First-principles data

elementary step HCHO* ⟶ CH2* + O* on an Ir(111) surface precovered with hexafluoroacetylacetonate at 1.9 nm⁻², 1.61 nm² cell, hfac: hexafluoroacetylacetonate by RPBE//rev-vdW-DF2 -> E_a from the adsorbed reactant 1.42 eV, E_a,rev (from separately adsorbed products) 1.47 eV
reaction Ni(tmeda)* → Ni* + tmeda* on Al-terminated NiAl(100), tmeda: tetramethylethylenediamine by r2SCAN+rVV10//rev-vdW-DF2 (remark: the same calculation in rev-vdW-DF2 missed its lab check) -> E_a from the adsorbed reactant 0.92 eV
reaction Hf(CH3NCH2)(N(CH3)2)3* → Hf(N(CH3)2)3* + CH3NCH2* on Si-terminated HfSi(210) (axes b < c < a) by RPBE//rev-vdW-DF2 -> E_a from the adsorbed reactant 0.62 eV
dissociation of adsorbed SiCl3F into adsorbed SiCl3 and F on Ni/Si-terminated NiSi(010) (b < a < c setting) by RPBE//rev-vdW-DF2 (remark: only an estimate, as no saddle converged; the reactant is unbound in this method, so this means little) -> E_a from the adsorbed reactant 0.75 eV
*H2O → *OH + *H on Rh(211) predosed with chlorine to 5.6 atoms nm⁻², A = 1.07 nm² by RPBE//rev-vdW-DF2 -> E_a from the adsorbed reactant 1.24 eV, E_a,rev (from separately adsorbed products) 0.70 eV, saddle-point energy with respect to the gaseous reactant 1.04 eV, ΔE_TS relative to the clean surface (gas-phase reference for both) 0.40 eV
the reaction Ru(C2H5)Cp(CO)2* → Ru(cyclo[CCHCHCHCH])(C2H5)(CO)2* + H* on Ru(10-15) precovered with 1.8 (Cp) per nm², 1.69 nm² cell by RPBE//rev-vdW-DF2 -> E_a from the adsorbed reactant 1.01 eV, saddle-point energy with respect to the gaseous reactant 0.47 eV
reaction SiH2I2* → SiHI2* + H* on Si-terminated tetragonal MoSi2(112) precovered with 3.6 (Cp) per nm², A = 1.65 nm² by optB88-vdW//rev-vdW-DF2 (remark: the same calculation in rev-vdW-DF2 missed its lab check on clean surfaces' barriers; the layer rearranges into a higher form than its reference, and a lower one may exist; the search may have missed a lower arrangement of the layer; the barrier may be too low, as DFT didn't follow the whole path) -> E_a from the adsorbed reactant 1.31 eV, E_a,rev (from separately adsorbed products) 1.11 eV, saddle-point energy with respect to the gaseous reactant 0.75 eV
the reaction CH3NCH2* → CH3NCH* + H* on Al/Ru-terminated RuAl(110) by r2SCAN+rVV10//rev-vdW-DF2 (remark: the same calculation in rev-vdW-DF2 missed its lab check; the slab's lower magnetic state isn't used) -> E_a from the adsorbed reactant 0.01 eV, saddle-point energy with respect to the gaseous reactant -2.14 eV
the reaction CoCp(CO)2* → CoCp(CO)* + CO* on Si-terminated CoSi2(111) precovered with 6.1 I per nm², 1.49 nm² cell by rev-vdW-DF2 (remark: this method missed its lab check on clean surfaces' barriers; the layer rearranges into a higher form than its reference, and a lower one may exist; the search may have missed a lower arrangement of the layer) -> E_a from the adsorbed reactant 1.33 eV, saddle-point energy with respect to the gaseous reactant 0.81 eV
the reaction SiH(CH3)3* → SiH(CH3)2* + CH3* on Mo(110) precovered with 2.9 (CH3)3CN per nm², 1.75 nm² cell by optB88-vdW//rev-vdW-DF2 (remark: the same calculation in rev-vdW-DF2 missed its lab check on clean surfaces' barriers; only an estimate, as no saddle converged) -> E_a from the adsorbed reactant 1.15 eV, saddle-point energy with respect to the gaseous reactant 0.61 eV
reaction Hf(N(CH3)2)2Cp(NH)* → Hf(HN(CH3)2)(N(CH3)2)CpN* on Hf/N-terminated HfN(100) by optB88-vdW//rev-vdW-DF2 (remark: the same calculation in rev-vdW-DF2 missed its lab check; the barrier may be far too high, as the path may not begin at the reactant's lowest pose; further bonds break past the saddle) -> E_a from the adsorbed reactant 2.46 eV
dissociation of adsorbed SiH3N(CH3)2 into adsorbed SiH2N(CH3)2 and H on CO-precovered Co/Si-terminated CoSi(100) (3.4 CO/nm²), A = 1.17 nm² by r2SCAN+rVV10//rev-vdW-DF2 (remark: the same calculation in rev-vdW-DF2 missed its lab check on clean surfaces' barriers; an adsorbed state may be short-lived; it may split as it lands; the slab's lower magnetic state isn't used) -> E_a from the adsorbed reactant 0.14 eV